Simulation summary

According to RPBE on r²SCAN geometries, vacancy-mediated migration of scandium in hexagonal niobium silicide NbSi<sub>2</sub> [No. 180] (Nb-site substitutional–vacancy pair, vacancy also on the Nb site) (remark: the same calculation in r2SCAN missed its lab check; an upper bound) has an activation energy of diffusion at a fixed vacancy concentration of 4.53 eV.
According to r2SCAN meta-GGA, a freestanding NW (wire axis ∥ [10-10], D = 0.64 nm) of trigonal Pd-Al compound Pd<sub>2</sub>Al<sub>3</sub> [No. 164] (15 atoms/cell, cell formula Al<sub>9</sub>Pd<sub>6</sub>) (remark: partly reconstructed from the ideal cut) has a mean relative bond-length change Δd/d<sub>0</sub> on relaxing the ideal bulk-truncated structure of 1.4 % and a maximum internuclear distance across the wire of 4.9 Å.
According to RPBE on r²SCAN+rVV10 geometries, a shorted capacitor of polar (Pca21) HfO2 (111) between Ru(0001) electrodes (6 cation planes thick, hcp Ru strained to fit the film, abrupt single-domain model, polarization counted from cubic fluorite, with 1/2 H added for each outermost cation at its top interface, at the top electrode) (remark: the same calculation in r2SCAN+rVV10 missed its lab check; includes any change in the interface's bonding) has an electron barrier change ΔΦ<sub>n</sub> upon polarization switching (away from the electrode minus toward it) of 0.03 eV.
According to PBEsol ΔSCF on r²SCAN geometries, the complex formed by magnesium on the aluminum site and hydrogen at an interstitial site in rhombohedral LaAlO<sub>3</sub> [No. 167] (charge -2, atom: O with 1 Al at 1.83 Å, 1 Mg at 2.06 Å and 4 La at 2.30 to 3.13 Å, 2.0 Å from the defect) (remark: such values missed their lab check) has an O 1s binding energy shift with respect to the pristine bulk of -0.95 eV.
According to ωB97M-V/SMD//B3LYP-D4, the reaction of HF with SiH<sub>2</sub>(GeH<sub>3</sub>)–GeH<sub>3</sub> (model compound for SiGe) that cleaves the Si–Ge linkage in aqueous solution (etchant at 1 mol/L, no additional explicit waters, direct adduct-free path) (remark: this method missed its lab check; ωB97M-V's barriers for Ge and SiGe are far above those from measured etch rates) has a Gibbs free energy barrier at 25 °C (largest rise from the reactants or any preceding minimum) of 187.9 kJ mol⁻¹, a log10 of the per-bond transition state theory rate in s⁻¹ at 25 °C in 1 M etchant of -20.1 and a log10 of the bimolecular Eyring rate constant per bond (L mol⁻¹ s⁻¹, 25 °C, dilute limit) of -20.1.
According to HSE06 hybrid DFT, a Ga dangling bond (backed by three As) with added OH near the interface of Al2O3 on In0.5Ga0.5As(110) (1.1 Å into In<sub>0.5</sub>Ga<sub>0.5</sub>As from interface 1 (top (110) face of In<sub>0.5</sub>Ga<sub>0.5</sub>As, in contact with Al<sub>2</sub>O<sub>3</sub>)) (remark: one site in one model; the site was built around H, so may be tight; a lower structure may be missing; the passivant also bonds to other atoms; not checked against measurements) has a BE relative to a free OH radical (positive = bound), charge state 0 initial and final of 4.57 eV, an OH binding energy (positive = bound), free-radical reference, Fermi level at the top of the In<sub>0.5</sub>Ga<sub>0.5</sub>As valence band of 3.55 eV, a passivation energy relative to a free OH radical (positive for binding), mid-gap Fermi level in In<sub>0.5</sub>Ga<sub>0.5</sub>As of 3.81 eV and an OH removal energy to a free OH radical with E<sub>F</sub> at the In<sub>0.5</sub>Ga<sub>0.5</sub>As conduction-band minimum of 4.07 eV.
At the optB88-vdW//rev-vdW-DF2 level, RuF5(a) → RuF4(a) + F(a) on Al-terminated RuAl(100) predosed to a coverage of 14.9 H atoms/nm² (surface cell area 1.07 nm²) (remark: the same calculation in rev-vdW-DF2 missed its lab check on clean surfaces' barriers; the layer rearranges into a higher form than its reference, and a lower one may exist; any barrier to entering the layer is left out) shows an E<sub>TS</sub> − E(gas-phase reactant) of -8.64 eV.
At the LAK ΔSCF on r²SCAN geometries level, a Ga atom (neighbours O at 1.77, 1.87 and 1.90 Å; H at 1.74 Å; nearest metal Ga at 3.15 Å; 1.74 Å from the defect) at an O vacancy holding one H (charge +1; as H on metal; the missing O was bonded to 1 In and 2 Ga; nearest metals Ga at 1.8 Å, Ga at 1.9 Å, In at 2.4 Å, Ga at 3.2 Å and Ga at 3.5 Å) in amorphous In-Ga-Zn oxide (In:Ga:Zn = 1:4:1) (remark: not checked against measurements; a learned potential made the glass; without the cell's charged background, about 0.2 eV higher per unit of positive charge) shows a ΔBE(Ga 2p) relative to the Ga mean in the defect-free film of 0.35 eV.
According to r²SCAN+rVV10, the reaction Mg-O-H* + AlMe3 → Mg-O-AlMe2* + CH4 (next cycle's ligand exchange; following O-H* + MgCp2 → O-Mg(C5H5)* + CpH and then O-Mg(C5H5)* + H2O → O-Mg(OH)* + CpH; the grafted Mg is bonded to two O and one OH of the surface) on α-cristobalite SiO2(101) with 4.9 single silanols per nm² (1.63 nm² cell) (remark: not checked against measurements; the reference surface relaxed to a lower form; the starting fragment isn't quite the equation's; the surface rearranged as it relaxed) has an overall reaction energy ΔE (isolated reactants → isolated products) of -1.44 eV, a reaction energy from separated reactants to separated products at the most favorable site found of -1.52 eV, an E(adsorbed products before desorption) − E(separated reactants) of -1.64 eV and a desorption energy E<sub>des</sub> of the gaseous product of 0.20 eV.
At the r²SCAN+rVV10 level, the reaction Si2H6 → SiH3* + SiH3* (dissociative adsorption) on bare Al(111) surface (1.10 nm² supercell) (remark: other bonds change too) shows a zero-point energy correction to the reaction energy from the separated reactants to the product of -0.04 eV.
According to r²SCAN+rVV10, a surface Co atom (bonded to 9 Co, and to Al of the adsorbate; 0.2 Å below the adsorbate-free surface's top heavy atom) beside intact adsorbed AlCl3 on pristine Co(0001) (at a coverage of 1.19/nm²) (remark: at best metastable, as a reacted form is lower) has a shortest Co–Co bond length of 2.30 Å, a largest bond length d(Co–Co) of 2.47 Å and a Co–Al(ads) bond length of 2.28 Å.
At the LAK on r²SCAN geometries level, an O atom (bonded to 2 In and 1 Ga; 3.53 Å from the defect) at interstitial H (charge -1; as H on metal; nearest metals In at 1.8 Å, In at 2.0 Å, Ga at 3.1 Å, Ga at 3.5 Å and Ga at 3.7 Å) in indium gallium oxide (amorphous, 1 In per 1 Ga) (remark: such values missed their lab check; a learned potential made the glass; usually not the lowest form at this charge) shows a C_Q (e²qQ/h) of ¹⁷O of 5.72 MHz.